DFT results

We ran r²SCAN+rVV10 on ilmenite-type ZnSnO<sub>3</sub> (R-3) and found that its vertical energy gap from the conduction band edge to the next band up is 4.06 eV, its minimum VB1–VB2 splitting over states near the VBM is 0.00 eV, its effective hole mass m<sub>h</sub>* along the direction of smallest mass is 2.23 mₑ, its hole effective mass in the heaviest direction is 4.60 mₑ, its depth of the highest opposite-spin valence state below the valence band maximum is 0.00 eV and its energy separation to the next band at the valence band maximum is 0.38 eV.
When an orthorhombic Mg<sub>2</sub>Rh<sub>3</sub>Al(100) slab (Cmmm) is calculated with r2SCAN, the work function Φ is 4.44 eV.
We ran PBEsol on a MAX-phase Hf<sub>2</sub>SnN(10-13) slab and found that its work function Φ is 3.99 eV.
When monoclinic Gd<sub>2</sub>Mo<sub>3</sub>O<sub>12</sub> (C2/c) is calculated with r²SCAN+U+rVV10 (remark: the magnetic order is undecided), the maximum local magnetic moment is 6.88 μB, the saturation magnetic polarisation J<sub>s</sub> is 0.71 T and the energy advantage of parallel spin alignment over the best alternative arrangement is 0.0 meV per magnetic atom.